DFT results

formula, case, functional, distance between P and its nearest neighbor Te in the +3 charge state [Å], distance between P and its nearest neighbor Te in the -1 charge state [Å]
tellurobismuthite (bismuth telluride), interstitial phosphorus atom, DD-RSH-CAM, 2.57, 2.42